First-principles data

Pb replacing Ni in Cr3Si-type NiV3 (1 in 8) was studied in DFT (LDA) (remark: doubtful: it includes the strain energy of another functional's geometry), where its substitutional energy equals 2.44 eV.
Within DFT-HSE06, Sb replacing Zn in ZnCdGeO4 in Imma (1 in 4) (remark: doubtful: it includes the strain energy of another functional's geometry) is found to have a substitutional energy of 3.50 eV.
Sn replacing Bi in BiIn4Te2 in I41/amd (1 in 4) was studied in MS0 (remark: doubtful: it includes the strain energy of another functional's geometry), where its substitutional energy equals 0.13 eV.
Sn replacing Al (site 6 of 7) in Al4Mo in Cm (1 in 24) was studied in DFT-r2SCAN, where its substitutional energy equals 0.77 eV.
W substituting for Mo in Rb3NaMo2O8 in P-3m1 (1 in 6) was studied in WC (remark: doubtful: it includes the strain energy of another functional's geometry), where its substitutional energy equals -0.57 eV.
Hf substituting for Ca (next to 6 As and 6 Cu) in Ca3Cu2Ni2As4 in P-3m1 (1 in 9) was studied in DFT-r2SCAN, where its substitutional energy equals 1.68 eV.
Si substituting for As (site 1 of 2) in Al3PAs2 in P63mc (1 in 16) was studied in PET-OMat-S (machine-learned potential), where its substitutional energy equals 1.81 eV.
Within r²SCAN+D3(BJ), W replacing Ta in TaBi2NaO6 in R3 (1 in 4) (remark: doubtful: it includes the strain energy of another functional's geometry) is found to have a substitutional energy of 3.91 eV.
Pb replacing Al in AlGa2Sb3 in P31m (1 in 6) was studied in DFT-r2SCAN (remark: doubtful), where its substitutional energy equals 1.28 eV.
Within DFT-PBEsol, O replacing S (site 1 of 2) in Sr2BaS3 in Immm (1 in 15) is found to have a substitutional energy of -0.33 eV.
Within DFT (LDA), Au replacing Si in pyrite-type SiN2 (1 in 8) (remark: doubtful: it includes the strain energy of another functional's geometry) is found to have a substitutional energy of 8.03 eV.
Within MACE-MPA-0 (machine-learned potential), Zn replacing Co in InCoMn2 in F-43m (1 in 8) is found to have a substitutional energy of 0.30 eV.
Mn replacing Ru in CuRuTa in I4mm (1 in 9) was studied in MACE-MPA-0 (machine-learned potential), where its substitutional energy equals 0.68 eV.
Within DFT (LDA), Au replacing Rh in AlRhY4 in F-43m (1 in 4) (remark: doubtful: it includes the strain energy of another functional's geometry) is found to have a substitutional energy of 0.23 eV.
Nb substituting for Si in A15 Mo3Si in Pm-3n (1 in 8) was studied in PET-MAD-S 1.6 (machine-learned potential), where its substitutional energy equals 1.93 eV.
Within DFT-PBEsol, N replacing C (site 1 of 4) in ordered Si3.5Ge1.5C2 in P1 (1 in 8) is found to have a substitutional energy of -1.10 eV.
Ir replacing Rh (14-fold site) in Al4NiRh3 in P4/mmm (1 in 12) was studied in DFT (LDA) (remark: doubtful: it includes the strain energy of another functional's geometry), where its substitutional energy equals 0.24 eV.
P replacing N in IrLaSiN in P4/nmm (1 in 8) was studied in MACE-MPA-0 (machine-learned potential), where its substitutional energy equals 0.88 eV.
Ag substituting for Ni in Ca2Ni6GeC in R-3m (1 in 24) was studied in DFT-PBEsol, where its substitutional energy equals 1.08 eV.
Sc replacing Au in A15 AuNb3 (1 in 8) was studied in r²SCAN+SOC, where its substitutional energy equals 1.03 eV.
Hg replacing Pd in PdTi3 in Pm-3n (1 in 8) was studied in DFT-HSE06, where its substitutional energy equals 0.88 eV.
Within AM05, I replacing Te in Th3P4-type La3Te4 (1 in 16) (remark: doubtful: it includes the strain energy of another functional's geometry) is found to have a substitutional energy of 0.62 eV.
Ru substituting for Zn in Cu2ZnSnS4 in I-42m (1 in 5) was studied in mBEEF (remark: doubtful: it includes the strain energy of another functional's geometry), where its substitutional energy equals 2.81 eV.
Cl replacing Te in CuLaCaSe2Te in Cmcm (1 in 6) was studied in r²SCAN+rVV10, where its substitutional energy equals -0.19 eV.
Bi replacing Mg in zinc-blende MgTe (1 in 16) was studied in DFT-PBEsol (remark: doubtful), where its substitutional energy equals 3.13 eV.
Within DFT-r2SCAN, Bi replacing Sb in Sc4CSb2 in I4/mmm (1 in 10) is found to have a substitutional energy of 0.58 eV.
Zr replacing Ta (4-fold site) in Ta5B2Ge in Fmmm (1 in 20) was studied in r²SCAN+SOC (remark: doubtful: it includes the strain energy of another functional's geometry), where its substitutional energy equals 1.23 eV.
Within DFT-HSE06, Ga substituting for N in PtN2 in Pa-3 (1 in 16) is found to have a substitutional energy of 4.25 eV.
Br substituting for Se (site 2 of 2) in Zn8S5Se3 in Pmm2 (1 in 6) was studied in r²SCAN+D3(BJ), where its substitutional energy equals 1.94 eV.
Within DFT-r2SCAN, Zn replacing Pd in Al4Pd4Ca3 in I-42m (1 in 12) is found to have a substitutional energy of 1.19 eV.
Si substituting for Ge in Mn2CoGe in F-43m (1 in 8) was studied in BEEF-vdW (remark: doubtful: it includes the strain energy of another functional's geometry), where its substitutional energy equals -0.64 eV.
Within PET-MAD-S 1.6 (machine-learned potential), Tl replacing Al in AlCo2Si2 in P-3m1 (1 in 6) is found to have a substitutional energy of 3.79 eV.